Q: What does DFT (PBE) give for Sr2TiSnO6 [Fm-3m]?
A: The theoretical band gap is 3.2 eV.

Task: estimate the PBE0 result for KNaH4N2 [Pm].
Answer: theoretical band gap 4.2 eV

Task: estimate the vdW-DF-cx result for Pb2PH [P3m1].
Answer: theoretical band gap 0.0 eV

Q: What does r2SCAN meta-GGA give for La2YScO6 [Amm2] (at 15 GPa)?
A: The theoretical band gap is 3.9 eV.

Task: estimate the r2SCAN meta-GGA result for BaSr2Ti3O9 [P-3m1] (-0.5% biaxial strain in the (0001) plane).
Answer: theoretical band gap 2.2 eV

Task: estimate the HSE06@PBE result for HfZrO4 [Cmmm] (uniaxial strain ε = +0.8% along [001]).
Answer: theoretical band gap 5.7 eV

Q: What does DFT (PBEsol) give for LaCeLi2Sn2 [P-6m2] (lattice fixed to that of LaCeCu2Sn2)?
A: The theoretical band gap is 0.0 eV.

Q: What does HSE03 give for SnSiO4 [P2] (+2% (001) biaxial strain)?
A: The theoretical band gap is 4.3 eV.

Task: estimate the DFT (PBEsol) result for Li2S [Fm-3m] (lattice fixed to that of Li2Se).
Answer: theoretical band gap 3.3 eV

Q: What does HSE06@PBE give for a nanosheet of As2S3?
A: The theoretical band gap is 1.7 eV.

Q: What does rSCAN give for ZrTi7N8 [C2/m]?
A: The theoretical band gap is 0.0 eV.

Q: What does HSE06@PBE give for HfZrSi2O8 [I-4m2] (+1% uniaxial strain along [001])?
A: The theoretical band gap is 6.8 eV.

Task: estimate the DFT-LDA result for a nanosheet of SnGeS2Se2.
Answer: theoretical band gap 0.3 eV

Q: What does r2SCAN meta-GGA give for Al2PAs [P-4m2] (lattice fixed to that of Ga2PAs)?
A: The theoretical band gap is 1.8 eV.

Task: estimate the DFT-LDA result for Si3GeSn2 [Imm2] (+2% uniaxial strain along [010]).
Answer: theoretical band gap 0.0 eV

Task: estimate the DFT (PBEsol) result for MnCo3PbGa3 [R3] (+2% biaxial strain in the (0001) plane, other dimensions held).
Answer: theoretical band gap 0.0 eV